Relaxed structures from a DFT study of Si on P's site at the perfect screw dislocation in InP (F-43m)

They can include metastable forms and reference structures, such as a clean host or a free molecule. Learned potentials proposed many of the starting structures, and made any amorphous part.

The defect in the dipole's cell (In288P287Si, charge -1), relaxed in r2SCAN:
576
Lattice="22.1075 -20.4519 2.0873 21.4886 20.4519 -2.0897 0 0 16.707" pbc="T T T"
In 31.321 10.645 -1.019
P 14.401 9.715 -0.795
P 28.896 9.849 -0.794
In 14.394 7.163 -0.703
P 26.494 6.43 -0.602
P 21.649 9.805 -0.568
In 16.808 10.588 -0.636
In 24.058 10.679 -0.611
P 16.805 13.139 -0.604
In 26.459 14.111 -0.636
P 19.254 6.372 -0.542
In 21.66 7.248 -0.52
P 24.05 13.237 -0.539
In 19.203 14.029 -0.509
In 19.284 3.821 -0.382
P 19.182 16.58 -0.346
In 21.576 17.465 -0.325
In 42.378 0.416 0.016
P 21.499 20.011 -0.026
In 6.021 0.499 0.106
In 31.271 0.548 0.186
P 26.754 -3.799 0.407
In 14.699 -3.075 0.412
P 5.917 3.038 0.416
In 29.171 -2.922 0.508
In 37.401 3.743 0.474
P 35.004 2.839 0.635
P 12.347 -4.046 0.738
In 8.325 3.849 0.677
In 12.284 -6.564 0.821
P 8.329 6.415 0.782
P 31.623 -7.231 0.855
In 32.557 7.231 0.928
P 10.75 9.774 1.017
P 32.55 9.796 1.034
In 10.747 7.211 1.131
P 9.837 -7.246 1.186
In 34.02 -6.38 1.233
P 33.993 -3.809 1.327
In 30.133 3.96 1.33
P 30.117 6.496 1.255
In 13.175 10.586 1.251
In 27.694 10.702 1.327
P 13.232 2.889 1.379
P 15.619 6.334 1.421
P 27.696 13.266 1.415
P 11.151 -0.613 1.52
In 18.029 7.199 1.53
In 25.285 7.281 1.492
P 18.022 9.755 1.469
P 25.28 9.84 1.465
In 20.427 10.634 1.522
In 15.59 13.986 1.48
P 4.943 -3.782 1.644
In 36.44 -3.011 1.639
In 7.34 -2.875 1.565
P 27.745 3.019 1.632
In 15.63 3.777 1.583
P 22.877 6.406 1.574
P 20.417 13.19 1.577
In 22.821 14.066 1.569
P 20.498 2.964 1.737
In 22.898 3.849 1.73
P 22.789 16.619 1.744
Si 36.214 -0.488 1.975
In 13.46 0.381 2.003
In 27.709 0.455 1.976
P 18.202 -0.468 2.11
P 25.334 -0.416 2.061
In 20.594 0.42 2.059
In 38.639 0.383 2.075
In 2.383 0.457 2.082
P 7.238 -0.353 2.172
P 20.809 -17.485 2.409
In 23.204 -16.599 2.413
P 23.102 -3.836 2.388
In 18.283 -3.017 2.384
In 25.505 -2.951 2.444
P 15.884 -3.893 2.526
P 38.669 2.94 2.517
In 4.716 3.879 2.521
P 23.183 -14.042 2.566
In 18.326 -13.26 2.611
In 25.588 -13.173 2.644
In 20.735 -9.824 2.615
P 20.727 -7.265 2.558
In 23.134 -6.389 2.566
P 15.919 -14.133 2.718
P 18.327 -10.697 2.67
P 25.59 -10.612 2.671
P 28.006 -7.176 2.72
In 15.893 -6.449 2.667
P 30.469 -3.749 2.704
In 11.036 -3.019 2.697
In 27.998 -9.735 2.812
P 9.553 3.125 2.838
In 33.808 3.77 2.826
In 13.486 -9.857 2.89
P 13.489 -7.301 2.924
In 30.43 -6.322 2.9
P 33.782 6.347 2.962
In 9.485 0.589 3.088
In 31.294 0.585 3.144
In 31.331 10.671 3.16
P 35.288 -7.316 3.299
In 8.626 -6.33 3.318
P 11.985 6.345 3.271
P 31.362 3.125 3.389
In 11.989 3.774 3.392
In 28.909 7.293 3.387
P 14.385 9.756 3.386
P 28.908 9.854 3.394
P 8.663 -3.755 3.516
In 32.858 -2.999 3.514
In 14.396 7.195 3.477
In 16.804 10.595 3.546
In 26.458 14.1 3.533
P 19.246 6.353 3.636
P 26.498 6.439 3.575
P 21.647 9.794 3.608
In 24.056 10.669 3.566
P 16.798 13.146 3.582
P 24.05 13.226 3.635
P 37.687 -3.929 3.702
P 16.855 2.917 3.719
In 26.523 3.881 3.704
In 21.652 7.237 3.655
In 19.198 14.037 3.67
In 40.064 -3.006 3.837
In 3.699 -2.948 3.778
P 24.12 3.005 3.831
In 19.264 3.797 3.798
P 19.167 16.592 3.832
In 21.565 17.474 3.859
P 40 -0.454 4.095
P 29.034 -0.354 4.051
In 16.896 0.38 4.135
In 24.186 0.459 4.14
P 14.457 -0.488 4.249
P 3.537 -0.413 4.162
P 21.809 -0.443 4.159
In 35.244 0.394 4.201
In 42.382 0.418 4.164
In 5.907 0.458 4.247
P 21.467 20.021 4.164
P 24.426 -17.448 4.482
In 19.57 -16.637 4.521
P 19.499 -3.873 4.481
In 21.898 -2.989 4.458
In 19.52 -6.427 4.644
P 26.743 -3.781 4.58
In 14.634 -3.034 4.587
P 5.944 3.021 4.595
In 37.421 3.773 4.645
P 19.56 -14.077 4.682
P 26.803 -14.018 4.738
In 21.963 -13.205 4.661
P 21.959 -10.646 4.706
In 24.368 -9.775 4.746
P 17.116 -7.301 4.739
P 24.361 -7.216 4.674
In 29.146 -2.875 4.655
P 32.94 -0.607 4.738
In 14.711 -13.282 4.842
In 17.119 -9.858 4.773
In 26.772 -6.339 4.773
In 29.21 -13.167 4.924
P 14.714 -10.725 4.933
P 29.21 -10.612 4.917
P 12.193 -3.776 4.888
P 35.017 2.901 4.87
In 8.325 3.966 4.899
P 31.638 -7.246 5.034
In 12.23 -6.371 4.99
P 8.317 6.498 4.973
In 31.632 -9.803 5.15
In 32.548 7.215 5.094
P 10.754 9.792 5.197
P 32.545 9.783 5.204
In 10.755 7.231 5.305
P 9.832 -7.212 5.368
In 34.089 -6.557 5.397
P 30.128 6.417 5.442
P 34.15 -4.042 5.481
In 30.134 3.846 5.543
In 13.176 10.597 5.466
In 27.682 10.703 5.5
P 13.214 2.826 5.59
P 15.611 6.311 5.591
P 18.023 9.746 5.641
P 25.274 9.832 5.643
P 27.677 13.258 5.596
In 7.364 -2.921 5.715
P 22.872 6.405 5.75
In 18.022 7.188 5.706
In 25.28 7.272 5.669
In 20.429 10.631 5.695
P 20.425 13.189 5.746
In 15.585 13.995 5.663
In 22.831 14.069 5.74
P 4.952 -3.798 5.812
In 36.504 -3.062 5.797
P 27.72 3.04 5.81
In 15.615 3.747 5.769
P 20.5 2.963 5.909
In 22.901 3.851 5.901
P 22.807 16.625 5.91
In 9.462 0.553 6.04
In 27.821 0.499 6.115
P 18.195 -0.481 6.206
P 36.544 -0.524 6.18
P 25.418 -0.395 6.239
In 20.578 0.416 6.196
P 7.123 -0.414 6.298
In 38.884 0.39 6.253
In 2.368 0.457 6.296
In 13.355 0.344 6.435
In 18.268 -3.025 6.542
P 20.807 -17.486 6.577
In 23.202 -16.605 6.585
P 23.117 -3.826 6.576
In 25.52 -2.933 6.63
P 23.184 -14.048 6.74
P 20.734 -7.258 6.743
In 23.142 -6.382 6.747
P 15.871 -3.909 6.657
P 38.681 2.922 6.68
In 4.713 3.878 6.673
In 18.333 -13.249 6.788
In 25.589 -13.174 6.822
P 25.584 -10.618 6.846
In 20.739 -9.816 6.796
In 15.889 -6.464 6.825
P 30.409 -3.797 6.845
P 15.926 -14.113 6.91
P 18.332 -10.687 6.856
P 27.989 -7.204 6.889
In 13.479 -9.865 7.025
In 27.997 -9.761 6.984
P 13.476 -7.306 7.02
P 32.926 -0.619 6.99
P 9.543 2.988 6.967
In 33.746 3.787 7.033
In 30.406 -6.354 7.064
In 11.041 -3.128 7.13
P 33.764 6.357 7.146
In 31.321 10.645 7.334
In 32.842 -3.134 7.445
P 11.971 6.34 7.442
In 8.605 -6.35 7.51
In 11.941 3.775 7.543
In 28.897 7.295 7.532
P 35.279 -7.301 7.555
P 11.151 -0.612 7.611
P 31.344 2.994 7.615
In 14.395 7.164 7.65
P 14.402 9.718 7.558
P 28.896 9.849 7.56
P 8.613 -3.792 7.729
In 16.809 10.59 7.718
In 24.06 10.678 7.742
P 16.807 13.144 7.749
In 26.461 14.11 7.716
P 19.256 6.369 7.813
P 26.494 6.429 7.752
In 21.662 7.247 7.833
P 21.651 9.804 7.786
P 24.052 13.236 7.814
In 19.209 14.024 7.843
P 37.67 -3.906 7.913
In 3.719 -2.935 7.945
P 16.888 2.931 7.9
In 26.515 3.872 7.907
In 40.065 -3.021 8.032
P 24.109 3.003 8.008
In 19.285 3.819 7.972
P 19.188 16.576 8.005
In 21.584 17.463 8.028
In 35.142 0.337 8.143
P 3.625 -0.396 8.338
P 21.771 -0.436 8.325
P 28.911 -0.415 8.277
In 17.102 0.403 8.307
In 24.166 0.454 8.283
P 21.497 20.008 8.325
P 14.771 -0.534 8.4
P 39.988 -0.477 8.363
In 42.369 0.416 8.376
In 6.023 0.5 8.46
In 31.249 0.557 8.548
In 21.879 -2.982 8.629
P 24.419 -17.445 8.661
In 19.584 -16.639 8.695
P 19.477 -3.865 8.653
In 21.965 -13.211 8.834
In 19.507 -6.422 8.82
P 26.751 -3.8 8.761
In 14.699 -3.075 8.766
P 5.918 3.039 8.77
In 37.407 3.739 8.805
P 19.561 -14.083 8.857
P 26.806 -14.016 8.916
P 21.96 -10.653 8.882
In 24.367 -9.782 8.924
P 17.098 -7.29 8.919
P 24.361 -7.225 8.853
In 29.166 -2.921 8.859
In 14.694 -13.261 9.021
In 17.104 -9.852 8.952
In 26.772 -6.354 8.95
P 35.003 2.827 8.993
In 8.326 3.85 9.031
In 29.208 -13.144 9.135
P 14.687 -10.693 9.11
P 29.215 -10.59 9.107
P 12.347 -4.046 9.092
P 8.33 6.417 9.136
P 31.633 -7.216 9.21
In 12.284 -6.564 9.175
In 31.643 -9.783 9.333
In 32.553 7.233 9.281
P 10.751 9.777 9.371
P 32.549 9.797 9.389
P 9.836 -7.246 9.539
In 10.748 7.213 9.484
In 34.034 -6.372 9.588
P 30.114 6.5 9.609
In 13.176 10.587 9.604
P 33.995 -3.783 9.687
P 13.232 2.889 9.732
In 30.129 3.965 9.682
In 27.693 10.702 9.68
P 15.619 6.334 9.774
In 25.285 7.281 9.845
P 18.023 9.754 9.82
P 25.28 9.84 9.819
P 27.696 13.266 9.769
In 15.586 14 9.822
In 7.341 -2.874 9.917
P 11.152 -0.613 9.873
In 15.63 3.777 9.936
P 22.877 6.405 9.928
In 18.029 7.199 9.883
In 20.429 10.633 9.875
P 20.419 13.188 9.93
In 22.824 14.064 9.922
P 4.945 -3.783 9.996
In 36.437 -3.032 9.986
P 27.743 3.018 9.986
P 20.498 2.963 10.092
In 22.899 3.849 10.084
P 22.792 16.616 10.098
P 36.252 -0.488 10.321
In 27.703 0.454 10.331
P 25.329 -0.418 10.416
In 13.461 0.382 10.356
In 20.595 0.419 10.413
In 38.69 0.38 10.439
In 2.383 0.456 10.434
P 18.202 -0.468 10.464
P 7.242 -0.353 10.523
P 23.1 -3.838 10.742
In 18.283 -3.017 10.738
P 20.805 -17.486 10.76
In 23.203 -16.6 10.767
In 25.503 -2.953 10.798
P 23.18 -14.044 10.919
P 20.725 -7.269 10.912
In 23.132 -6.392 10.919
P 15.884 -3.894 10.88
P 38.644 2.92 10.863
In 4.715 3.878 10.876
In 18.324 -13.267 10.962
In 25.587 -13.175 10.998
P 18.324 -10.703 11.024
P 25.589 -10.614 11.024
In 20.732 -9.828 10.968
In 15.893 -6.45 11.021
P 15.914 -14.142 11.069
P 28.004 -7.179 11.073
P 30.461 -3.756 11.057
In 11.037 -3.019 11.051
In 13.485 -9.857 11.244
In 27.997 -9.737 11.166
P 9.554 3.125 11.191
In 33.789 3.769 11.19
P 13.488 -7.301 11.278
In 30.428 -6.327 11.257
P 33.78 6.343 11.312
In 9.487 0.59 11.441
In 31.277 0.591 11.482
In 31.328 10.675 11.512
P 11.985 6.345 11.624
P 35.288 -7.311 11.654
In 8.626 -6.328 11.672
P 31.35 3.126 11.745
In 11.989 3.775 11.745
In 28.905 7.295 11.742
P 14.385 9.756 11.739
P 28.906 9.855 11.748
In 14.396 7.196 11.829
P 8.663 -3.754 11.869
In 32.841 -3.021 11.875
P 26.496 6.438 11.929
In 16.801 10.601 11.892
In 24.056 10.669 11.92
P 16.794 13.154 11.922
In 26.458 14.1 11.887
P 37.682 -3.901 12.048
P 19.246 6.354 11.989
In 21.652 7.237 12.008
P 21.647 9.794 11.962
P 24.05 13.226 11.989
In 19.197 14.036 12.022
In 3.702 -2.949 12.131
P 16.855 2.917 12.072
In 26.523 3.881 12.059
In 40.078 -3.016 12.19
P 24.12 3.005 12.185
In 19.264 3.798 12.152
P 19.167 16.588 12.189
In 21.565 17.472 12.21
P 29.031 -0.357 12.406
P 39.996 -0.468 12.464
P 3.54 -0.415 12.511
P 21.808 -0.444 12.514
In 16.896 0.381 12.489
In 42.386 0.416 12.515
In 24.186 0.458 12.496
P 21.474 20.019 12.509
P 14.457 -0.488 12.602
In 35.256 0.381 12.561
In 5.91 0.457 12.598
P 24.424 -17.45 12.836
P 19.498 -3.875 12.835
In 21.897 -2.99 12.813
In 19.564 -16.656 12.872
P 26.742 -3.784 12.933
In 14.634 -3.033 12.941
P 5.943 3.019 12.948
P 19.548 -14.095 13.035
In 21.955 -13.215 13.014
P 24.359 -7.22 13.027
In 19.519 -6.429 12.998
In 29.145 -2.879 13.015
P 32.942 -0.616 13.033
In 37.423 3.769 13.012
P 26.801 -14.019 13.092
P 21.953 -10.655 13.059
In 17.118 -9.861 13.127
In 24.363 -9.78 13.099
P 17.116 -7.304 13.093
In 26.769 -6.342 13.127
In 14.71 -13.287 13.195
P 12.193 -3.775 13.242
P 35.023 2.89 13.207
In 29.209 -13.168 13.278
P 14.713 -10.729 13.286
P 29.209 -10.614 13.271
In 12.23 -6.37 13.344
In 8.325 3.964 13.253
P 8.316 6.496 13.326
P 31.637 -7.249 13.389
In 32.542 7.22 13.444
In 31.631 -9.806 13.505
P 10.752 9.788 13.551
P 32.544 9.787 13.554
P 9.831 -7.209 13.721
In 10.755 7.228 13.659
In 34.086 -6.56 13.757
P 34.15 -4.045 13.834
P 30.126 6.42 13.795
In 13.173 10.593 13.82
P 13.214 2.826 13.943
In 30.131 3.85 13.905
P 15.611 6.311 13.944
In 27.68 10.704 13.855
In 25.279 7.273 14.024
P 18.02 9.75 13.99
P 25.273 9.832 13.997
In 20.427 10.633 14.049
P 27.676 13.259 13.95
In 15.584 13.989 14.013
In 7.364 -2.921 14.069
In 15.615 3.747 14.122
P 22.871 6.405 14.104
In 18.021 7.192 14.057
P 20.421 13.19 14.101
In 22.827 14.071 14.094
P 4.952 -3.799 14.167
In 36.507 -3.07 14.167
P 27.718 3.038 14.164
P 20.499 2.964 14.263
In 22.901 3.851 14.255
P 22.804 16.626 14.265
In 9.462 0.552 14.393
P 36.556 -0.533 14.504
In 27.825 0.498 14.474
P 18.195 -0.481 14.56
P 25.421 -0.395 14.594
In 20.578 0.416 14.551
In 38.889 0.388 14.633
In 2.373 0.455 14.644
P 7.123 -0.414 14.652
In 13.355 0.344 14.788
P 20.799 -17.49 14.933
In 23.197 -16.608 14.938
P 23.117 -3.827 14.93
In 18.268 -3.025 14.896
P 15.871 -3.909 15.011
In 25.521 -2.934 14.985
P 38.678 2.922 15.045
In 4.711 3.876 15.025
P 23.18 -14.051 15.093
In 18.332 -13.253 15.145
In 20.738 -9.819 15.15
P 20.734 -7.26 15.096
In 23.142 -6.383 15.101
In 25.586 -13.177 15.175
P 18.33 -10.691 15.209
P 25.581 -10.62 15.199
P 27.987 -7.206 15.242
In 15.889 -6.464 15.178
P 30.414 -3.797 15.198
P 15.924 -14.119 15.263
In 27.994 -9.763 15.337
P 32.937 -0.615 15.29
P 9.543 2.986 15.321
In 13.479 -9.865 15.378
P 13.476 -7.306 15.373
In 30.404 -6.354 15.42
In 33.747 3.794 15.402
In 11.041 -3.128 15.484
P 33.762 6.365 15.489
In 32.85 -3.128 15.805
P 11.97 6.338 15.796
P 35.277 -7.309 15.911
In 8.604 -6.349 15.865
In 11.94 3.774 15.896
In 28.898 7.296 15.888
P 11.151 -0.612 15.965
P 31.346 2.991 15.968
P 8.612 -3.791 16.084
P 37.668 -3.926 16.274
In 3.716 -2.935 16.299
P 16.887 2.931 16.254
In 26.515 3.872 16.262
In 40.054 -3.014 16.387
P 24.109 3.003 16.362
In 35.124 0.284 16.504
P 28.923 -0.414 16.632
In 24.168 0.454 16.637
P 40.011 -0.475 16.724
P 3.623 -0.396 16.691
P 21.772 -0.436 16.678
In 17.102 0.404 16.661
P 14.77 -0.534 16.753
P 24.417 -17.447 17.013
P 19.477 -3.865 17.007
In 21.88 -2.982 16.983
In 19.581 -16.64 17.057
P 19.56 -14.084 17.213
In 21.964 -13.211 17.19
P 21.959 -10.653 17.236
P 24.362 -7.225 17.206
In 19.507 -6.421 17.174
P 26.803 -14.019 17.269
In 17.104 -9.851 17.306
In 24.367 -9.781 17.278
P 17.099 -7.289 17.272
In 26.772 -6.353 17.304
In 14.696 -13.261 17.379
In 29.204 -13.149 17.488
P 14.688 -10.692 17.462
P 29.209 -10.596 17.46
In 31.636 -9.792 17.687
